DFT results

PBEsol on r2SCAN geometries run on Si(100)-(2×1), with one F on each dimer atom, one impact of a neutral 50 eV Ar atom, incident along the normal, on a line that passes 1.31 Å from Si 2.5 Å below the top and 0.63 Å from Si 3.9 Å below the top, slab at 0 K, at the moment of the greatest force on the projectile (remark: not checked against measurements; one trajectory, not a mean) finished: relative potential energy (reference: substrate at rest, projectile far from the surface) = 22.31 eV